With HSE06, we obtain for As on Ga's site next to Te on As's site in zinc-blende GaAs (F-43m) (charge 0, spin 1/2, about C3v symmetry, nucleus: Ga with 4 As at 2.45 to 2.46 Å, 3.18 Å from the atom with the most spin, mean of 3 alike) (remark: rough, as it's sensitive to the k-mesh; the isotropic part lacks core polarization) a gallium-69 hyperfine parameter along the principal axis of weakest coupling of -11.0 MHz, a ⁶⁹Ga A-tensor eigenvalue of intermediate magnitude of -13.2 MHz and a ⁶⁹Ga principal hyperfine coupling constant (largest in magnitude) of -16.6 MHz. With HSE06, we obtain for the (Be(Ga) + H(i)) complex in beta-Ga2O3 (C2/m) (charge +1, spin 1/2, on the Ga site with 4 O at a mean 1.84 Å, about C1 symmetry, nucleus: Ga with 6 O at 1.91 to 2.11 Å, 2.11 Å from the atom with the most spin) (remark: the isotropic part lacks core polarization) a gallium-69 hyperfine parameter along the principal axis of weakest coupling of -33.7 MHz, a ⁶⁹Ga A-tensor eigenvalue of intermediate magnitude of -34.0 MHz and a ⁶⁹Ga principal hyperfine coupling constant (largest in magnitude) of -35.0 MHz. Calculations on Fe on Ga's site next to Sn on Ga's site in wurtzite GaN (P63mc) (charge 0, spin 2, about Cs symmetry, nucleus: Ga with 4 N at 1.91 to 1.96 Å, 3.13 Å from the atom with the most spin, mean of 2 alike) with HSE06 (remark: the isotropic part lacks core polarization) yield a gallium-69 hyperfine parameter along the principal axis of weakest coupling of 9.14 MHz, a ⁶⁹Ga A-tensor eigenvalue of intermediate magnitude of 10.1 MHz and a ⁶⁹Ga principal hyperfine coupling constant (largest in magnitude) of 11.8 MHz. With HSE06, we obtain for the (Si(Ga) + V(P)) complex in GaP (charge -1, spin 1/2, about C1 symmetry, nucleus: Ga with 3 P at 2.39 to 2.41 Å, with the most spin) (remark: a lower, rearranged state exists; the isotropic part lacks core polarization) a gallium-69 hyperfine parameter along the principal axis of weakest coupling of 2270 MHz, a ⁶⁹Ga A-tensor eigenvalue of intermediate magnitude of 2272 MHz and a ⁶⁹Ga principal hyperfine coupling constant (largest in magnitude) of 2487 MHz.